Compound, Case, Method, Remark, Desorption energy of the volatile etch product [eV]
"fluorinated wurtzite ZnO(10-10), with 11.9 F per nm²", "reaction Zn(C2H5)2* → Zn vacancy + Zn(C2H5)2(g) at a top Zn atom (originally bonded to 4 F and 1 O), 1.34 nm² cell", r2SCAN+rVV10, "not checked against measurements; a state may be metastable; the surface is metastable, as it has a lower form", 1.40
SnF4(001), "reaction Sn(hfac)3* + F* → Sn vacancy + SnF(hfac)3(g) at a top Sn atom (originally bonded to 6 F), 1.65 nm² cell", rev-vdW-DF2//r2SCAN+rVV10, not checked against measurements; a state may be metastable; crowded by its periodic images, 1.81
δ-ZnCl2(100), "reaction Zn(OCH3)* + Cl* → Zn vacancy + ZnCl(OCH3)(g) at a top Zn atom (originally bonded to 4 Cl), 1.82 nm² cell", HSE06-D3(BJ)//r2SCAN+rVV10, not checked against measurements, 3.04
(110) surface of NiF2, "reaction Ni(acac)2* → Ni vacancy + Ni(acac)2(g) at a top Ni atom (originally bonded to 5 F), 1.20 nm² cell", RPBE//r2SCAN+rVV10, not checked against measurements; another spin state is close in energy; crowded by its periodic images, -0.90